Computed values

According to r²SCAN+rVV10, Cs2KGaSb2 (space group Ibam) has a magnitude of the K quadrupole coupling constant of 3.83 MHz, a highest K NQR frequency of 2.15 MHz, an electric field gradient (EFG) Vzz at gallium nuclei of -0.56 ×10²¹ V/m², an asymmetry parameter η of the Ga EFG tensor of 0.84, a magnitude of the Ga quadrupole coupling constant of 2.32 MHz and a highest Ga NQR frequency of 1.29 MHz.
According to r²SCAN shifted to the HSE06 gap, tetragonal AuRbH3 (space group I4/mmm) has a direct-transition absorption onset at α = 1 × 10⁴ cm⁻¹ of 3.16 eV, a computed absorption edge offset above Eg of 0.02 eV, a direct-transition absorption onset at α = 10 × 10⁴ cm⁻¹ of 3.20 eV, a linear absorption coefficient (direct transitions, 589 nm) of 0.00 per μm and a photovoltaic efficiency limit of a 0.5 μm film from direct optical transitions of 3.1 %.
At the r2SCAN level, tetragonal AlPt4Sr2Ge3 (space group P-4m2) shows a Bader partial charge averaged over Sr sites of 1.42 e, a Bader partial charge averaged over Pt sites of -1.38 e, a Bader partial charge averaged over Al sites of 1.83 e and a Bader partial charge averaged over Ge sites of 0.28 e.
At the r²SCAN+rVV10 level, triclinic C22H20N6NiS4 (space group P-1) shows a volume per atom of 11.2 Å³ per atom.